compound, space group, system, method, remark, mean strain normal to the load axis [%]
RuCuAl4, P21/m, -1.5% strain applied along the [001] axis, DFT-PBEsol, doubtful, 0.537
MgSiO3, R3c, -2.4% uniaxial strain along [1-100], DFT-PBEsol, -, 0.637
CrTiHfN3, P3m1, +2.4% strain applied along the [0001] axis, DFT-PBEsol, -, -0.607
Pt2Te3, R-3m, +1.2% uniaxial strain along [0001], PBE+D3(BJ), -, -0.259
ordered LiTa0.5Nb0.5O3, R3, -0.75% strain applied along the [0001] axis, DFT-PBEsol, -, 0.221
wurtzite CdTe, P63mc, -1% strain applied along the [0001] axis, DFT-PBE, -, 0.280
ZrSeTe, P-6m2, +1% strain applied along the [11-20] axis, PBE+D3(BJ), -, -0.442
ordered W0.5Mo0.5N, P63/mmc, +1% strain applied along the [1-100] axis, DFT-PBEsol, -, -0.260
ordered CdS0.2Te0.8, R3m, +0.8% strain applied along the [11-20] axis, DFT-PBEsol, -, -0.274
Hg, P6/mmm, -1.6% strain applied along the [0001] axis, DFT-r2SCAN, -, 0.329
α-Si3N4, -, -1.5% strain applied along the [0001] axis, DFT-PBEsol, -, 0.348
CoNi3Ge2Si2, P4mm, -0.8% uniaxial strain along [001], DFT-PBEsol, -, 0.260
HfNi2Si2, I4/mmm, +2% strain applied along the [001] axis, DFT-PBEsol, -, -0.763
Li2F, P-3m1, +1.6% strain applied along the [11-20] axis, DFT-PBEsol, -, -0.253
Li4Mg2PbSn, R-3m, +1.5% strain applied along the [0001] axis, DFT-PBE, -, -0.062
ScLaBiFeO6, R3, +0.75% uniaxial strain along [0001], DFT-r2SCAN, not the ground state, -0.124